First-principles data

compound	symmetry	system	theory	remark	result
2H-WS$_{2}$	P6$_{3}$/mmc, hexagonal	Va$_{S}$–Mo$_{W}$ pair, 2H polytype, at the measured lattice, charge 0, atom: W with 5 S at 2.36 to 2.40 Å and 1 Mo at 3.03 Å, 2.4 Å from the defect	r2SCAN ΔSCF	such values missed their lab check, which had only other elements	core-level W 4f binding-energy shift (relative to the perfect crystal) -0.09 eV; initial-state part of the W 4f shift (relative to the perfect crystal) 0.00 eV; final-state (screening) part of the W 4f shift (relative to the perfect crystal) -0.09 eV
2H-WSe2	P63/mmc	O on Se's site next to Ta on W's site, 2H polytype, at the measured lattice, charge -1, atom: W with 1 O at 2.07 Å and 5 Se at 2.52 to 2.54 Å, 2.1 Å from the defect	r2SCAN ΔSCF	such values missed their lab check, which had only other elements	core-level W 4f binding-energy shift (relative to the perfect crystal) -0.18 eV; initial-state part of the W 4f shift (relative to the perfect crystal) -0.17 eV; final-state (screening) part of the W 4f shift (relative to the perfect crystal) -0.01 eV
bixbyite In$_{2}$O$_{3}$	-	W$_{In}$–Al$_{In}$ pair, charge +3, on the In site with 6 O at 2.13 to 2.23 Å, atom: W with 6 O at 1.85 to 2.11 Å, part of the defect	HSE06 ΔSCF on r2SCAN geometries	such values missed their lab check, which had only other elements	core-level W 4f binding-energy shift (relative to W on In's site at charge +3) -0.14 eV
HfZrO4	Pc	W on Hf's site next to Y on Hf's site, polar orthorhombic phase, Hf and Zr in alternate (001) planes, charge +1, atom: W with 7 O at 1.82 to 2.20 Å, part of the defect	HSE06 ΔSCF on r2SCAN geometries	such values missed their lab check, which had only other elements	core-level W 4f binding-energy shift (relative to W on Hf's site at charge +2) -0.16 eV